## am-Ga2O3, O atom (bonded to 3 Ga; 3.80 Å from the defect) at an O vacancy holding two H (charge 0; as two H on metals; the missing O was bonded to 3 Ga; nearest metals Ga at 1.6 Å, Ga at 2.0 Å, Ga at 2.1 Å, Ga at 3.0 Å and Ga at 3.6 Å)
HSE06 on r2SCAN geometries results
remark: such values missed their lab check; a learned potential made the glass
¹⁷O quadrupolar coupling constant C_Q: 5.47 MHz

## amorphous indium zinc oxide with an atomic In:Zn ratio of 1:5, O atom (neighbours Zn at 2.00 Å (which has 4 O), Zn at 2.00 Å (3 O), Zn at 2.14 Å (4 O), In at 2.22 Å (6 O); 3.25 Å from the defect) at an O vacancy (charge 0; the missing O was bonded to 4 Zn; nearest metals Zn at 1.6 Å, Zn at 1.8 Å, Zn at 1.8 Å, Zn at 2.2 Å and Zn at 2.7 Å)
r2SCAN with a full core hole results
remark: such values missed their lab check; a learned potential made the glass; it may ionize in a larger cell
oxygen K-edge absorption threshold shift ΔE relative to the same atom in the absence of the defect: -0.07 eV
O K-edge XANES centroid shift (same atom, with defect minus without): 0.11 eV

## clean monoclinic HfO2(001) surface, Si atom (bonded to 3 H and Si) of intact adsorbed Si2H6, surface coverage 0.95 nm⁻²
r2SCAN+rVV10 results
remark: the surface is metastable, as it has a lower form; at best metastable, as a reacted form is lower; a bond of the surface opens
Si–H bond length: 1.48 Å
d_Si-Si: 2.33 Å
z − z(top heavy atom of the adsorbate-free surface): 3.2 Å

## clean InP (111)A substrate with the (2×2) surface structure, reaction Ga(CH3)3(g) → Ga(CH3)2* + CH3* (dissociative adsorption; Ga(CH3)2 goes to the P atom and CH3 to the In atom) at two bonded surface atoms (bare In and bare P), slab model with a 1.80 nm² lateral cell
HSE06-D3(BJ)//r2SCAN+rVV10 results
remark: not checked against measurements
precursor-state adsorption energy before reaction (negative = bound): -0.95 eV
reaction energy relative to the separated reactants: -1.53 eV

## cubic indium oxide, Al atom occupying an In lattice site paired with a Mo atom occupying an In lattice site, global-minimum configuration found for each charge state
r2SCAN results
remark: not checked against measurements
relaxation volume for q = +2, E_F at the VBM: -11.8 Å3
defect relaxation volume in charge state +2 at E_F = E_CBM: -1.0 Å3

## zinc-blende aluminum arsenide (F-43m), Mn hopping between interstitial positions, path: the lowest for long-range travel, charge +2
PBEsol results
remark: not checked against measurements
migration energy: 0.86 eV
migration volume (positive if pressure raises the barrier): 4.3 Å3
∂E_m/∂ε_biax in the (001) plane, tensile strain positive: -19 meV/%
lowest (signed) strain coefficient of the migration energy among orientations, under uniaxial tension along [110]: -15 meV/%
upper limit over orientations of the slope of hopping barrier versus tensile strain, uniaxial loading along [110]: -4 meV/%

## wurtzite AlN alloyed with Ca and Hf at 16.7% and 16.7% of the cation sites, respectively, (0001) film with ε_xx = ε_yy = +1% in the film plane, one Al32Ca8Hf8N48 SQS supercell, all dipoles reversed together via the layered hexagonal structure
r2SCAN results
remark: the same calculation in r2SCAN+rVV10 missed its lab check; real films switch at far lower fields
theoretical intrinsic coercivity from the steepest slope of the polarization-reversal path, forward: 24.5 MV/cm
backward-switching intrinsic E_c, from the steepest gradient of the energy–polarization path: 24.8 MV/cm

## amorphous InGaZnO_x (In/Ga/Zn molar ratio 3/1/2), O atom (bonded to 1 In and 3 Zn; 3.48 Å from the defect) at an O vacancy with one H 3.3 Å away (charge -1; as H on metal; the missing O was bonded to 3 In and 1 Zn; the metals nearest to the vacant site are In at 1.7 Å, In at 2.1 Å, In at 2.5 Å, In at 2.7 Å and Zn at 3.7 Å)
HSE06 on r2SCAN geometries results
remark: such values missed their lab check; a learned potential made the glass; it may ionize in a larger cell; metals trap two of the electrons, and in HSE06 such forms are almost never as stable as charge +1
¹⁷O quadrupolar coupling constant C_Q: 2.50 MHz